niobium trialuminide (space group I4/mmm), migration of the chlorine interstitial
functional: DFT (r2SCAN)
remark: not checked against measurements
migration energy E_m within the (001) plane excluding ZPE: 0.69 eV
ZPE-corrected diffusion barrier in the (001) plane: 0.67 eV

divanadium nitride (space group P-31m), migration of the boron interstitial
functional: RPBE on rescaled r²SCAN geometries
remark: not checked against measurements; the lowest interstitial has a host atom off its site, which may take a high barrier to reach; in the undisturbed crystal it would dissolve less, bind to vacancies more strongly and perhaps move faster
migration energy E_m within the (001) plane excluding ZPE: 2.32 eV
diffusion barrier in the (001) plane with r2SCAN zero-point correction: 2.28 eV

titanium (space group P6_3/mmc), migration of the chlorine interstitial
functional: PBEsol on rescaled r²SCAN geometries
remark: not checked against measurements
migration energy E_m within the (001) plane excluding ZPE: 1.07 eV
diffusion barrier in the (001) plane with r2SCAN zero-point correction: 1.05 eV

hafnium diboride (space group P6/mmm), migration of the carbon interstitial
functional: r²SCAN+rVV10 on rescaled r²SCAN geometries
remark: not checked against measurements
migration energy E_m within the (001) plane excluding ZPE: 1.33 eV
diffusion barrier in the (001) plane with r2SCAN zero-point correction: 1.27 eV

Ti2CN (space group I4_1/amd), migration of the boron interstitial
functional: DFT (r2SCAN)
remark: not checked against measurements
migration energy E_m within the (001) plane excluding ZPE: 1.11 eV
ZPE-corrected diffusion barrier in the (001) plane: 1.09 eV